Simulation summary

C (Fd-3m), Mg on C's site next to O on C's site, charge +1, spin 3/2, about Cs symmetry, nucleus: O with 2 C at 1.42 Å and 1 Mg at 1.72 Å, part of the defect, 2.09 Å from the atom with the most spin; DFT-HSE06 (remark: the ground state is unsure); l = 1 component of the spin population in the atom's PAW sphere 0.070 electrons
Si vacancy near the interface of a SiO2 layer on 4H-SiC(1-100), 0.2 Å deep in the 4H-SiC at interface 2, bonded to 3 C atoms and 1 O atoms; DFT-HSE06 (remark: one site in one model; the defect moves or rebonds away from this site; this method missed its lab check); thermodynamic transition level ε(+2/+1) relative to the 4H-SiC valence band maximum 1.08 eV; E_C − ε(+2/+1) of 4H-SiC 2.05 eV; Fermi level above the amorphous SiO2 VBM at which charge states +2 and +1 have equal formation energy 3.58 eV; E_c − E(+2/+1), amorphous SiO2 3.89 eV; thermodynamic transition level ε(+1/0) relative to the 4H-SiC valence band maximum 1.74 eV; E_C − ε(+1/0) of 4H-SiC 1.40 eV